DFT results

compound & space group & system & functional & density of states within about 0.2 eV of the Fermi energy [states/eV per atom] & ΔE vs. the undeformed cell [meV/atom] & uniaxial tensile stress (negative in compression) [GPa] \\
\hline
A15 Nb3Sn & Pm-3n & -1.6% uniaxial strain along [001] & r²SCAN & 1.221 & -0.232 & -1.921 \\